Computed values

Compound, Method, Spacing [Å]
Cu(001)/brookite-structured TiO2(001), r²SCAN+rVV10, 1.72
Cu(001)/BaSO4(100), r²SCAN+rVV10, 1.69
Sb(0001) on LaPO4(001) (monazite structure), r²SCAN+rVV10, 2.38
Mo(110) on Ti-ended Ti2AlN(0001) (211 MAX structure), r²SCAN+rVV10, 2.33
Ti(0001)/NbO(110), r²SCAN+rVV10, 1.50
Ti(0001)/ThO2(110), r²SCAN+rVV10, 1.51
Os(0001)/ZnGa2O4(001), r²SCAN+rVV10, 1.94
Re(0001)/Ta3N5(011), r²SCAN+rVV10, 0.95
Pt(111) on SnO2(100) (rutile structure), r²SCAN+rVV10, 1.85
Ba(110) on C(111) (diamond structure), r²SCAN+rVV10, 2.14
Ni(001) on NaF(001) (rock salt structure), r²SCAN+rVV10, 2.32
Mg(0001)/Sr-terminated SrHfO3(010), r²SCAN+rVV10, 2.66
Pt(001)/NaTaO3(120), r²SCAN+rVV10, 1.92
Ga(010)/Sc2Si2O7(110), r²SCAN+rVV10, 1.90
Rh(111) on TiSi(210) (FeB structure), r²SCAN+rVV10, 1.69
Re(0001) on Si2N2O(010) (sinoite structure), r²SCAN+rVV10, 1.88
Nb(110)/LaOBr(001), r²SCAN+rVV10, 2.30
Pd(111) on BaO-ended BaSnO3(001) (cubic perovskite structure), r²SCAN+rVV10, 2.49
Bi(0001)/Ta2O5(110), r²SCAN+rVV10, 2.31
Ni(001)/C-terminated WC(0001), r²SCAN+rVV10, 1.18
Au(001) on AlF3(10−10) (rhombohedral trifluoride structure), r²SCAN+rVV10, 2.55
Au(001) on SiO2(110) (rutile structure), r²SCAN+rVV10, 2.08
Au(111)/graphite-structured C(0001), r²SCAN+rVV10, 3.40
Sb(0001)/baddeleyite-structured HfO2(−111), r²SCAN+rVV10, 2.04
Ca(001) on TiSi2(010) (C49 structure), r²SCAN+rVV10, 1.77
Ni(111)/SnO(001), r²SCAN+rVV10, 2.21
Ir(111)/N-terminated Ta2N(11−21), r²SCAN+rVV10, 1.61
Ag(111) on SrF2(111) (fluorite structure), r²SCAN+rVV10, 2.61
Na(110) on LaAlO3(10−10) (rhombohedral perovskite structure), r²SCAN+rVV10, 1.28
Au(001) on TiO2(110) (brookite structure), r²SCAN+rVV10, 2.12
Ag(001) on LaAlO3(10−10) (rhombohedral perovskite structure), r²SCAN+rVV10, 1.88
Ag(001) on BaF2(111) (fluorite structure), r²SCAN+rVV10, 2.56